{"formula": "β-trisilicon tetranitride", "sg": "P6₃/m", "case": "point defect V_Si, charge -1, spin 1/2, about C1 symmetry, nucleus: N with 1 N at 1.50 Å and 2 Si at 1.73 to 1.77 Å, part of the defect, 4.01 Å from the atom with the most spin", "xc": "HSE06", "isotropic ¹⁴N hyperfine coupling a [MHz]": -0.18, "axial ¹⁴N hyperfine coupling b (A∥ = a + 2b) [MHz]": 0.09, "quadrupole coupling eQVzz/h of ¹⁴N [MHz]": 6.91, "field-gradient asymmetry η": 0.81, "net spin on the atom (in its Voronoi cell) [electrons]": 0.000}